Calculated properties

Hg2SeTe2Zn in Imm2, -3.6% uniaxial strain along [100]
functional: Stillinger-Weber (force field)
remark: without LO-TO splitting
top optical phonon: 300 cm-1

SbSc2Se in R-3m
functional: SOGGA
remark: without LO-TO splitting
top optical phonon: 251 cm-1

lithium gold oxide (LiAuO2) in Cmcm
functional: GGA-PBEsol
remark: without LO-TO splitting
top optical phonon: 598 cm-1

GeO2SiSr6 in Imm2
functional: PET-OMAD-S (machine-learned potential)
remark: without LO-TO splitting
top optical phonon: 353 cm-1

In5AlAs3Bi3 in P3m1, -2% uniaxial strain along [11-20]
functional: GGA-PBEsol
remark: without LO-TO splitting
top optical phonon: 335 cm-1

intermetallic WMo4 in R-3m
functional: HSE
remark: without LO-TO splitting
top optical phonon: 253 cm-1

HgSTe3Zn3 in R3m
functional: MACE-MPA-0 (machine-learned potential)
remark: without LO-TO splitting
top optical phonon: 274 cm-1

Si5C in P-6m2, -2% uniaxial strain along [1-100]
functional: r²SCAN
remark: without LO-TO splitting
top optical phonon: 735 cm-1

HfSnO4 in Pmn21
functional: GGA-PBEsol
remark: without LO-TO splitting
top optical phonon: 668 cm-1

Hg5S3SeTe in Imm2
functional: r²SCAN
remark: without LO-TO splitting
top optical phonon: 247 cm-1

SrMgAu2Sn2 in P-3m1, on the lattice of SrMgAu2Ga2
functional: HSE
remark: without LO-TO splitting
top optical phonon: 227 cm-1

Hg4S3Se in P3m1
functional: GGA-PBEsol
remark: without LO-TO splitting
top optical phonon: 275 cm-1

NiAuCu2 in R3m
functional: EAM (force field)
remark: without LO-TO splitting
top optical phonon: 249 cm-1

nickel tungsten fluoride (NiWF6) in R-3
functional: SevenNet-l3i5 (machine-learned potential)
remark: without LO-TO splitting
top optical phonon: 627 cm-1

HfS3SeZr in Pm, -2% uniaxial strain along [001]
functional: PET-OMat-S+D3(BJ) (machine-learned potential)
remark: without LO-TO splitting
top optical phonon: 323 cm-1

intermetallic TaMo3 in Immm, +4.5% shear strain between [010] and [001]
functional: HSE
remark: without LO-TO splitting
top optical phonon: 278 cm-1

InAl4PAs4 in R3m, +2% biaxial strain in the (0001) plane
functional: r²SCAN
remark: without LO-TO splitting
top optical phonon: 432 cm-1

Ga3AlAs3P in R3m
functional: GGA-PBEsol
remark: without LO-TO splitting
top optical phonon: 427 cm-1

Ga2STe2 in Imm2
functional: r²SCAN
remark: without LO-TO splitting
top optical phonon: 371 cm-1

As3BiGa4 in P-43m
functional: PET-OMAD-S (machine-learned potential)
remark: without LO-TO splitting
top optical phonon: 237 cm-1

intermetallic Sc2AlIn in Fm-3m, on the lattice of Sc2ZnIn
functional: AM05
remark: without LO-TO splitting
top optical phonon: 263 cm-1

barium magnesium bismuth hydride (BaMgBiH) in P4/nmm
functional: SevenNet-l3i5 (machine-learned potential)
remark: without LO-TO splitting
top optical phonon: 773 cm-1

intermetallic Y2ZnIn in P4/mmm, -2.4% uniaxial strain along [001]
functional: GGA-PBEsol
remark: without LO-TO splitting
top optical phonon: 162 cm-1

intermetallic MnCo2Zn4 in R-3m, on the lattice of MnCo2Al4
functional: r²SCAN
remark: doubtful: the cells may differ in a second way, such as a distortion that only some of them made, so their differences needn't come from the stated change; without LO-TO splitting
top optical phonon: 268 cm-1

Ge3Si in Pmma
functional: SevenNet-l3i5 (machine-learned potential)
remark: without LO-TO splitting
top optical phonon: 347 cm-1

potassium lithium fluoride (KLi2F3) in Immm
functional: PET-MAD-S 1.6+D3(BJ) (machine-learned potential)
remark: without LO-TO splitting
top optical phonon: 506 cm-1

scandium ruthenium cobalt carbide (ScRuCo2C) in P4/mmm, +2% biaxial strain in the (001) plane, other dimensions held
functional: PET-OMat-S (machine-learned potential)
remark: without LO-TO splitting
top optical phonon: 544 cm-1

K2O8PbSe2 in R-3m, -1.6% biaxial strain in the (11-20) plane
functional: GGA-PBEsol
remark: without LO-TO splitting
top optical phonon: 881 cm-1

Ca4AsP11 in P1, -2% biaxial strain in the (100) plane
functional: r²SCAN
remark: without LO-TO splitting
top optical phonon: 479 cm-1

AlB4N5 in I-4m2, -1% uniaxial strain along [110]
functional: r²SCAN
remark: without LO-TO splitting
top optical phonon: 1219 cm-1

Cu2GeSSeTe2Zn in Cm
functional: MACE-MPA-0 (machine-learned potential)
remark: without LO-TO splitting
top optical phonon: 276 cm-1

Sr2NF in R-3m
functional: GGA-PBEsol
remark: without LO-TO splitting
top optical phonon: 426 cm-1